Calculated properties

When InAlBSb$_3$ [Cm] is calculated with r2SCAN, the density is 5.327 g/cm^3, the average nearest-neighbour interatomic distance is 2.454 angstrom, the lattice parameter along the a axis is 14.06 angstrom, the cell parameter along the b axis is 4.180 angstrom, the c lattice constant is 6.091 angstrom and the ∠(a, c) of the conventional cell is 115.6 deg.